Formula  System  Functional  Remark  Result
aqueous cleavage of the Si-N bond of SiH3-NHSiH3 (a cluster model of hydrogen-rich nitride or polysilazane) by F⁻  explicit solvation by 3 further H2O, 1 mol dm⁻³ etchant, by an associative mechanism  LC-ωPBE-D3(BJ)/SMD//B3LYP-D4  this method missed its lab check; no saddle was found, so a constrained structure stands in for it  ΔG(separated reactants → Si-N cleavage TS3) at 25 °C 81.5 kJ/mol
AlBrCl3* -> AlCl3* + Br* on γ-TiAl(110) with Al termination  -  r2SCAN+rVV10//rev-vdW-DF2  the same calculation in rev-vdW-DF2 missed its lab check; the slab's lower magnetic state isn't used  energy barrier for the surface reaction from the adsorbed initial state 0.92 eV
amorphous HfO2 film surface with an areal OH density of 6.7/nm²  reaction HfCl4 → HfCl3* + Cl* at a full inhibitor layer of bis(dimethylamino)dimethylsilane (bound by SiMe2(NMe2)2 + H* → SiC4H12N* + C2H7N; 1.7 per nm²), less one molecule per cell,, slab cell with a surface area of 1.19 nm²  ωB97M-V//r2SCAN+rVV10  not checked against measurements; one patch of a glass that a learned potential made  apparent activation energy relative to the separated reactants -2.07 eV; energy barrier with respect to the adsorbed state 0.16 eV; inhibitor-induced shift in transition-state energy (inhibited minus uninhibited surface, each at its best site) 0.47 eV; ΔE, separated reactants → adsorbed products -2.50 eV
amorphous Al2O3 film surface with an areal OH density of 7.2/nm²  MoO2Cl2 adsorbed on a full inhibitor layer of dichlorodimethylsilane (bound by SiMe2Cl2 + H* → SiC2H6Cl* + HCl; 3.6 per nm²), less one molecule per cell,, in-plane cell area 1.11 nm², pressure of the gas 10 Pa  transition-state theory on ωB97M-V//r2SCAN+rVV10  not checked against measurements; one patch of a glass that a learned potential made; the slab has a lower form; with estimated vibrations  log10(equilibrium coverage) of the molecularly adsorbed species at 400 °C, as a fraction of sites and with reactions neglected -8.2